MACE-MPA-0 (machine-learned potential) predicts that the (100) surface of stishovite (silica) [P42/mnm, no. 136] (8.4 Å film) has a surface energy γ of 0.98 J/m². In experiments on SiO2 (phase not stated), the mean surface energy is 0.287 J/m² (surface free energy in vacuo). LAK predicts that the (11-20) surface of CaCN2 [R-3m] (7.4 Å film) (remark: doubtful: it includes the strain energy of another functional's geometry) has a surface energy γ of 0.79 J/m². PBE gives an AgIO4(110) slab [I-42m, no. 121] (11.1 Å film) a surface energy γ of 0.06 J/m². MACE-MPA-0+D3(BJ) (machine-learned potential) gives a MgAgAs-type AuScSn(110) slab (4.6 Å film) a surface energy γ of 1.40 J/m². LDA predicts that a Ru3W(0001) slab [P63/mmc, no. 194] (6.5 Å film) (remark: doubtful: it includes the strain energy of another functional's geometry) has a surface energy γ of 3.22 J/m². PBE predicts that an IrLaSi3(100) slab [I4mm, no. 107] (6.4 Å film) has a surface energy γ of 1.22 J/m². LDA predicts that a rutile vanadium dioxide(100) slab [P42/mnm, no. 136] (4.5 Å film) has a surface energy γ of 1.24 J/m². MACE-MPA-0 (machine-learned potential) gives an Ag2BaS4Sn(001) slab [I222, no. 23] (4.2 Å film) a surface energy γ of 0.27 J/m².